Calculated properties

Q: What does GGA-PBEsol give for GB diffusion of Ge in the Σ5 (310)[001] symmetric tilt GB of fcc Rh (remark: the same calculation in r2SCAN missed its lab check; may depend on the cell's width)?
A: The migration barrier of the Ge interstitial or interstitialcy (along [001]) is 1.53 eV and the migration barrier of the Ge interstitial or interstitialcy (along [1-30]) is 1.33 eV.